{"compound": "TaGaB", "space_group": "#11", "method": "r2SCAN", "mean density of states in a window of roughly ±0.4 eV centred on E_F [states/eV per atom]": 0.318, "highest phonon frequency at q = 0 for the cell used in the calculation [cm^-1]": 867.5}
{"compound": "CaZn2SiGe", "space_group": "#63", "method": "r2SCAN", "mean density of states in a window of roughly ±0.4 eV centred on E_F [states/eV per atom]": 0.211, "highest phonon frequency at q = 0 for the cell used in the calculation [cm^-1]": 377.8}
{"compound": "Al3NiPt4", "space_group": "#139", "method": "r2SCAN", "mean density of states in a window of roughly ±0.4 eV centred on E_F [states/eV per atom]": 0.404, "highest phonon frequency at q = 0 for the cell used in the calculation [cm^-1]": 350.4}
{"compound": "W4Si3C", "space_group": "#42", "method": "AM05", "mean density of states in a window of roughly ±0.4 eV centred on E_F [states/eV per atom]": 0.349}
{"compound": "Fe2NiPd", "space_group": "#12", "method": "r2SCAN", "mean density of states in a window of roughly ±0.4 eV centred on E_F [states/eV per atom]": 0.614, "spin polarization around the Fermi energy [%]": -58.91, "largest atomic spin magnetic moment [μ_B]": 3.115}
{"compound": "Cr3Si-type Mo3Pt", "method": "HSE06", "mean density of states in a window of roughly ±0.4 eV centred on E_F [states/eV per atom]": 0.742}
{"compound": "delta-MoN", "space_group": "P63mc", "method": "r2SCAN", "mean density of states in a window of roughly ±0.4 eV centred on E_F [states/eV per atom]": 0.363}
{"compound": "ordered Ba0.5Sr0.5PtGe3", "space_group": "#38", "method": "LDA", "mean density of states in a window of roughly ±0.4 eV centred on E_F [states/eV per atom]": 0.329}
{"compound": "La2Sc", "space_group": "#63", "method": "HSE06", "mean density of states in a window of roughly ±0.4 eV centred on E_F [states/eV per atom]": 1.381}
{"compound": "ordered ZrMoAl0.75Ga0.25", "space_group": "#38", "system": "(001)-plane biaxial strain: +1.2%", "method": "r2SCAN", "mean density of states in a window of roughly ±0.4 eV centred on E_F [states/eV per atom]": 0.510, "mean in-plane stress σ_∥ (positive = tensile) [GPa]": 3.595}
{"compound": "Ta2WN3", "space_group": "#155", "method": "vdW-DF2", "mean density of states in a window of roughly ±0.4 eV centred on E_F [states/eV per atom]": 0.390, "mixing enthalpy with respect to P-6m2 WN and P-6m2 TaN [meV per atom]": -13.79}
{"compound": "FeNi5Ga2", "space_group": "I4/mmm", "method": "HSEsol", "remark": "doubtful: it relaxed to a cell whose proportions differ from the given one's by over 8%", "mean density of states in a window of roughly ±0.4 eV centred on E_F [states/eV per atom]": 0.270, "spin polarization around the Fermi energy [%]": -15.22, "largest atomic spin magnetic moment [μ_B]": 3.260, "mixing enthalpy with respect to Pm-3m Fe3Ga and Pm-3m Ni3Ga [meV per atom]": -11.43}
{"compound": "Ti3MoN2", "space_group": "#74", "system": "keeping the HfTi3N2 lattice", "method": "PBEsol", "mean density of states in a window of roughly ±0.4 eV centred on E_F [states/eV per atom]": 0.701}
{"compound": "ordered ZrSiTe0.5Se0.5", "space_group": "#99", "method": "PBEsol", "mean density of states in a window of roughly ±0.4 eV centred on E_F [states/eV per atom]": 0.180}
{"compound": "ordered Ta0.75Nb0.25AsS", "space_group": "#6", "method": "LDA", "mean density of states in a window of roughly ±0.4 eV centred on E_F [states/eV per atom]": 0.625}
{"compound": "Sr2AgAl", "space_group": "#5", "method": "rMS-RPBEl", "mean density of states in a window of roughly ±0.4 eV centred on E_F [states/eV per atom]": 0.762}
{"compound": "In5AlN3P3", "space_group": "#156", "system": "shear strain of +5.4% between the [0001] and [1-100] directions", "method": "HSE06", "mean density of states in a window of roughly ±0.4 eV centred on E_F [states/eV per atom]": 0.038, "strain energy per atom [meV per atom]": 6.021, "shearing stress [GPa]": 1.845}
{"compound": "Y6P3Te2S", "space_group": "#12", "method": "optB88-vdW", "mean density of states in a window of roughly ±0.4 eV centred on E_F [states/eV per atom]": 0.353, "mixing enthalpy with respect to R-3m Y2PTe and R-3m Y2PS [meV per atom]": 30.57}
{"compound": "CaCu2Si2N", "space_group": "#69", "method": "HSE12", "mean density of states in a window of roughly ±0.4 eV centred on E_F [states/eV per atom]": 0.214}
{"compound": "Pd2AuZn", "space_group": "#65", "method": "r2SCAN", "mean density of states in a window of roughly ±0.4 eV centred on E_F [states/eV per atom]": 0.255}
{"compound": "BaGa2SiIn", "space_group": "#42", "method": "HSE06", "mean density of states in a window of roughly ±0.4 eV centred on E_F [states/eV per atom]": 0.197}
{"compound": "Ta2HfAl9", "space_group": "Fmmm", "method": "r²SCAN-L", "mean density of states in a window of roughly ±0.4 eV centred on E_F [states/eV per atom]": 0.236}
{"compound": "Mg4AgPt3Sb4", "space_group": "#215", "method": "LAK", "remark": "doubtful", "mean density of states in a window of roughly ±0.4 eV centred on E_F [states/eV per atom]": 0.294, "mixing enthalpy with respect to F-43m MgPtSb and F-43m MgAgSb [meV per atom]": -8.561}
{"compound": "Ga6N2P2SbAs", "space_group": "#1", "method": "HSE12s", "mean density of states in a window of roughly ±0.4 eV centred on E_F [states/eV per atom]": 0.027}
{"compound": "ordered Cu2Al0.5Ga0.5S3", "space_group": "#8", "method": "r2SCAN", "mean density of states in a window of roughly ±0.4 eV centred on E_F [states/eV per atom]": 0.513, "highest phonon frequency at q = 0 for the cell used in the calculation [cm^-1]": 444.4, "mixing enthalpy with respect to Imm2 Cu2AlS3 and Imm2 Cu2GaS3 [meV per atom]": 0.552}
{"compound": "V2Os3", "space_group": "#139", "method": "PBEsol", "mean density of states in a window of roughly ±0.4 eV centred on E_F [states/eV per atom]": 0.848, "highest phonon frequency at q = 0 for the cell used in the calculation [cm^-1]": 292.1}
{"compound": "Pd9AlIn2", "space_group": "#71", "system": "+2.4% biaxial strain in (001), no Poisson relaxation", "method": "HSE06", "mean density of states in a window of roughly ±0.4 eV centred on E_F [states/eV per atom]": 0.291, "strain energy per atom [meV per atom]": 17.57, "mean in-plane stress σ_∥ (positive = tensile) [GPa]": 6.976}
{"compound": "RuSi", "space_group": "#166", "method": "r2SCAN", "mean density of states in a window of roughly ±0.4 eV centred on E_F [states/eV per atom]": 0.137, "Hill shear modulus [GPa]": 120.6, "Young's modulus E in the Hill approximation [GPa]": 316.5, "c11 [GPa]": 435.6, "c12 [GPa]": 189.1, "c13 [GPa]": 223.8}
{"compound": "Co2RhNi3Mg6", "space_group": "#71", "method": "HSEsol", "mean density of states in a window of roughly ±0.4 eV centred on E_F [states/eV per atom]": 0.363}
{"compound": "HgO2", "space_group": "#205", "method": "PBEsol", "mean density of states in a window of roughly ±0.4 eV centred on E_F [states/eV per atom]": 0.316}
{"compound": "YAgZn", "space_group": "P-6m2", "method": "optB86b-vdW", "mean density of states in a window of roughly ±0.4 eV centred on E_F [states/eV per atom]": 0.748}
{"compound": "Zr4Ta4Ag3Au", "space_group": "#107", "method": "PBEsol", "mean density of states in a window of roughly ±0.4 eV centred on E_F [states/eV per atom]": 0.828, "Hill shear modulus [GPa]": 55.76, "Young's modulus E in the Hill approximation [GPa]": 148.8, "highest phonon frequency at q = 0 for the cell used in the calculation [cm^-1]": 198.4, "mixing enthalpy with respect to P4/nmm ZrTaAg and P4/nmm ZrTaAu [meV per atom]": -3.689, "isotropic Poisson ratio (VRH)": 0.335}